First-principles data

Compound & Space group & Method & ΔEf [eV atom⁻¹] \\
\hline
Sr4Sn11MoO16 & P1 & r²SCAN & -1.76 \\